Computed values

Q: What does HSE06-D3(BJ)//r2SCAN+rVV10 give for the ligand transfer F* + Hhfac → hfac* + HF, which hands hfac to a top Zr atom (originally bonded to 6 F) on (100) crystal plane of beta-phase ZrF4, as a surface (1.54 nm^2 surface supercell) (remark: not checked against measurements)?
A: The E_ads before reaction (negative = bound) is -1.14 eV, the energy of the separated products relative to the separated reactants is -0.51 eV, the energy of the adsorbed products relative to the separated reactants, before desorption is -0.88 eV and the desorption energy (E_des) of the gas-phase product is 0.37 eV.

Q: What does r2SCAN+rVV10 give for the etch step H2O2(g) → H2O (near the surface, with no covalent bond to it) + O (on its neighbour Si), with the surface's Si-Si parted (the first reaction of H2O2 near the C-Si dimer bond of (*Si)2(*SiH)CH; C in place of the reacting Si atom) on Si(100)-(2×1) surface with every surface dimer terminated by one H per atom (1.18 nm^2 surface supercell) (remark: not checked against measurements)?
A: The E_ads before reaction (negative = bound) is -0.39 eV and the reaction energy ΔE_r from the isolated reactants to the product is -2.20 eV.

Task: estimate the HSE06-D3(BJ)//r2SCAN+rVV10 result for the reaction PH3(g) → PH2* + H* (dissociative adsorption) at the two atoms of one dimer (bare Ge and bare Ge) on clean Ge(001)-2×1 at an in-plane strain of +1.5% (periodic surface cell, 2.64 nm²) (remark: not checked against measurements).
Answer: E_ads before reaction (negative = bound) -1.12 eV and overall reaction energy, from the separated reactants to the product -1.61 eV

Task: estimate the ωB97M-V//r2SCAN+rVV10 result for the reaction O-H* + SiMe3(NHSiMe3) → O-SiMe3* + SiMe3(NH2) (first ligand exchange) on hydroxyl-terminated α-Al2O3(0001), 15.3 bridging OH per nm² (periodic surface cell, 1.37 nm²) (remark: not checked against measurements).
Answer: E_ads before reaction (negative = bound) -0.86 eV, reaction energy with both reactants and products at infinite separation -0.31 eV, overall reaction energy at the best site found, separated reactants to separated products -0.45 eV, E(adsorbed products) − E(separated reactants), before desorption -1.02 eV and E_des of the gaseous product 0.72 eV

Task: estimate the HSE06-D3(BJ)//r2SCAN+rVV10 result for the reaction HfCl4 → HfCl3* + Cl* (dissociative adsorption) on bare rutile TiO2(110) (1.15 nm² cell) (remark: not checked against measurements; sensitive to the slab's thickness).
Answer: E_ads before reaction (negative = bound) -2.52 eV, overall reaction energy, from the separated reactants to the product -2.18 eV and reaction energy ΔE, separated reactants → product, at the most favorable site found -3.48 eV

Task: estimate the ωB97M-V//r2SCAN+rVV10 result for the etch step (*N)2SiF2 + NH3(g) → (*N)SiF2(NH2) + *NH (NH3 breaking the Si-N back bond; once the site has reacted with 1 HF; the site also has a dative bond to *NH2) on NH2/NH-terminated β-Si3N4(0001) (6.0 and 6.0 nm⁻², respectively) (1.50 nm^2 surface supercell) (remark: not checked against measurements).
Answer: E_ads before reaction (negative = bound) -0.42 eV

Task: estimate the r2SCAN+rVV10 result for the etch step (*C)3SiF + HF(g) → (*C)2SiF2 + *CH (HF breaking the Si-C back bond) on 4H-SiC(0001), with one H on each top Si atom (0.98 nm² cell) (remark: not checked against measurements; on the hexagonally stacked one of this polytype's two terraces).
Answer: adsorption energy E_ads before reaction (negative = exothermic) -0.25 eV and energy of the product state with respect to the non-interacting reactants 0.75 eV

Task: estimate the HSE06-D3(BJ)//r2SCAN+rVV10 result for the reaction O-Hf(NEtMe)3* + iPrOH → O-Hf(NEtMe)2(OiPr)* + HNEtMe (co-reactant's ligand exchange; following O-H* + Hf(NEtMe)4 → O-Hf(NEtMe)3* + HNEtMe; the grafted Hf is bonded to one O and one OH of the surface) on α-cristobalite SiO2(101) surface with a single-silanol density of 4.9 nm⁻² (periodic surface cell, 1.63 nm²) (remark: not checked against measurements).
Answer: E_ads before reaction (negative = bound) -1.00 eV, reaction energy with both reactants and products at infinite separation -0.50 eV, overall reaction energy at the best site found, separated reactants to separated products -0.84 eV, E(adsorbed products) − E(separated reactants), before desorption -1.03 eV and E_des of the gaseous product 0.53 eV

Task: estimate the HSE06-D3(BJ)//r2SCAN+rVV10 result for the reaction SiH4(g) → SiH3* + H* (dissociative adsorption; SiH3 goes to the N atom and H to the Al atom) at two bonded surface atoms (bare Al and bare N) on clean AlN (11-20) (periodic surface cell, 1.07 nm²) (remark: not checked against measurements).
Answer: E_ads before reaction (negative = bound) -1.04 eV and overall reaction energy, from the separated reactants to the product -1.92 eV

Q: What does HSE06-D3(BJ)//r2SCAN+rVV10 give for the reaction Si2H6(g) → Si2H5* + H* (dissociative adsorption) at the two atoms of one dimer (bare Ge and bare Ge) on clean Si(001)-(2×1) surface (periodic surface cell, 2.36 nm²) (remark: not checked against measurements)?
A: The E_ads before reaction (negative = bound) is -0.80 eV and the overall reaction energy, from the separated reactants to the product is -2.08 eV.

Task: estimate the r2SCAN+rVV10 result for the reaction O-SiH2(NEt2)* + H2O → O-SiH2(OH)* + HNEt2 (co-reactant's ligand exchange; following O-H* + SiH2(NEt2)2 → O-SiH2(NEt2)* + HNEt2; the grafted Si is bonded to one O of the surface) on amorphous InGaZnO4 with 6.9 OH per nm² (1.16 nm² cell) (remark: not checked against measurements; one patch of a glass that a learned potential made).
Answer: E_ads before reaction (negative = bound) -0.84 eV, reaction energy with both reactants and products at infinite separation -0.35 eV, overall reaction energy at the best site found, separated reactants to separated products -0.49 eV, E(adsorbed products) − E(separated reactants), before desorption -1.11 eV and E_des of the gaseous product 0.76 eV